Compound  Space group  Functional  Result
Rb2MgBrCl3  Immm  r²SCAN+rVV10  magnitude of CQ(Mg) 2.82 MHz; highest Mg NQR frequency 0.776 MHz; zz component of the Br electric-field-gradient tensor in its principal axis system 15.1 ×10²¹ V/m²; EFG asymmetry (Br) 0.09; magnitude of CQ(Br) 112 MHz; highest Br NQR frequency 56.3 MHz
In8MgSr2  P4/mmm  r2SCAN meta-GGA  magnitude of CQ(Mg) 1.71 MHz; highest Mg NQR frequency 0.512 MHz
LiNiO10Si4  P2/c  r²SCAN+U  magnitude of CQ(Ni) 14.3 MHz; highest Ni NQR frequency 7.80 MHz
Zr6CoPd2  P-62m  r2SCAN meta-GGA  magnitude of CQ(Pd) 101 MHz; highest Pd NQR frequency 30.2 MHz
Co2HfTa  Cmcm  r2SCAN meta-GGA  magnitude of CQ(Ta) 327 MHz; highest Ta NQR frequency 66.9 MHz; zz component of the Co electric-field-gradient tensor in its principal axis system -1.06 ×10²¹ V/m²; EFG asymmetry (Co) 0.83; magnitude of CQ(Co) 10.8 MHz; highest Co NQR frequency 2.14 MHz
Sr2Au4AlGe3  P-4m2  r2SCAN meta-GGA  magnitude of CQ(Al) 6.27 MHz; highest Al NQR frequency 1.88 MHz
delafossite CrO2Pd  -  r²SCAN+U  magnitude of CQ(O) 3.11 MHz; highest O NQR frequency 0.931 MHz
BiIn8Mg2  P4/mmm  r2SCAN meta-GGA  magnitude of CQ(Bi) 272 MHz; highest Bi NQR frequency 45.3 MHz
MoNaO5Sb  P21/c  r2SCAN meta-GGA  magnitude of CQ(Mo) 1.74 MHz; highest Mo NQR frequency 0.486 MHz; zz component of the Sb electric-field-gradient tensor in its principal axis system -39.8 ×10²¹ V/m²; EFG asymmetry (Sb) 0.58; magnitude of CQ(Sb) 522 MHz; highest Sb NQR frequency 148 MHz
Ba2Pd6Sb  C2/m  r2SCAN meta-GGA  magnitude of CQ(Sb) 29.3 MHz; highest Sb NQR frequency 8.11 MHz
C4Ni3O12Sr  R32  r²SCAN+U  magnitude of CQ(Ni) 4.27 MHz; highest Ni NQR frequency 2.13 MHz
BaCa2PbI8  P2/m  r²SCAN+rVV10  magnitude of CQ(Ca) 0.445 MHz; highest Ca NQR frequency 0.088 MHz; zz component of the Pb electric-field-gradient tensor in its principal axis system 7.40 ×10²¹ V/m²; EFG asymmetry (Pb) 0.46
GaLaO6Po  P-31c  r2SCAN meta-GGA  magnitude of CQ(O) 6.47 MHz; highest O NQR frequency 1.82 MHz
Au4GaGe  P2/m  r2SCAN meta-GGA  magnitude of CQ(Ge) 46.9 MHz; highest Ge NQR frequency 7.71 MHz
BBaRu2Sn2  P4/mmm  r2SCAN meta-GGA  magnitude of CQ(B) 1.98 MHz; highest B NQR frequency 0.990 MHz
C10H8ClN  Pca21  r²SCAN+rVV10  magnitude of CQ(Cl) 69.6 MHz; highest Cl NQR frequency 34.9 MHz
MnC6H2O4N2·2H2O  P-1  r²SCAN+rVV10  magnitude of CQ(N) 4.25 MHz; highest N NQR frequency 3.64 MHz
AuMnNNi2  P4/mmm  r2SCAN meta-GGA  magnitude of CQ(Ni) 15.2 MHz; highest Ni NQR frequency 7.61 MHz; zz component of the N electric-field-gradient tensor in its principal axis system -2.18 ×10²¹ V/m²; EFG asymmetry (N) 0.03; magnitude of CQ(N) 1.08 MHz; highest N NQR frequency 0.815 MHz
NaP2S6Sb  P21/c  r2SCAN meta-GGA  magnitude of CQ(Sb) 148 MHz; highest Sb NQR frequency 44.3 MHz
Ga2LaNi2  I4/mmm  r2SCAN meta-GGA  magnitude of CQ(Ni) 6.97 MHz; highest Ni NQR frequency 3.48 MHz; zz component of the Ga electric-field-gradient tensor in its principal axis system -2.95 ×10²¹ V/m²; EFG asymmetry (Ga) 0.00; magnitude of CQ(Ga) 12.2 MHz; highest Ga NQR frequency 6.10 MHz
scandium trialuminide (ScAl3)  P63/mmc  r2SCAN meta-GGA  magnitude of CQ(Al) 2.42 MHz; highest Al NQR frequency 0.724 MHz
BaGeSnZn2  I4mm  r2SCAN meta-GGA  magnitude of CQ(Zn) 5.58 MHz; highest Zn NQR frequency 1.67 MHz; zz component of the Sn electric-field-gradient tensor in its principal axis system 11.0 ×10²¹ V/m²; EFG asymmetry (Sn) 0.00; zz component of the Ge electric-field-gradient tensor in its principal axis system 7.45 ×10²¹ V/m²; EFG asymmetry (Ge) 0.00
AlNi2ScY  Imm2  r2SCAN meta-GGA  magnitude of CQ(Al) 8.36 MHz; highest Al NQR frequency 2.37 MHz
LaMgY14  Amm2  r2SCAN meta-GGA  magnitude of CQ(Mg) 1.99 MHz; highest Mg NQR frequency 0.570 MHz